{"compound": "amorphous HfO₂ with a surface OH density of 6.7 nm⁻²", "system": "Hf atom (bonded to 4 N, and to O of the surface) of intact adsorbed Hf(NMe2)4, coverage 0.84 per nm²", "method": "r2SCAN+rVV10", "remark": "one small patch, and a learned potential made the glass; at best metastable, as a reacted form is lower; a bond of the surface opens", "shortest bond length Hf-N [Å]": 2.05, "longest bond length Hf-N [Å]": 2.26, "bond length Hf-O (to the surface) [Å]": 2.14, "height above the adsorbate-free surface's top heavy atom [Å]": 1.8}
{"compound": "amorphous SiO₂ with a surface OH density of 4.1 nm⁻²", "system": "Hf atom (in C12H33HfN4; bonded to 4 N, and to 2 O of the surface) of reacted Hf(NEtMe)4 (turned into C12H33HfN4 (with H from the slab, on O)), coverage 0.69 per nm²", "method": "r2SCAN+rVV10", "remark": "one small patch, and a learned potential made the glass; the surface is metastable, as it has a lower form; other products may be lower", "shortest bond length Hf-N [Å]": 2.04, "longest bond length Hf-N [Å]": 2.50, "shortest bond length Hf-O (to the surface) [Å]": 2.22, "longest bond length Hf-O (to the surface) [Å]": 2.47, "height above the adsorbate-free surface's top heavy atom [Å]": 1.2}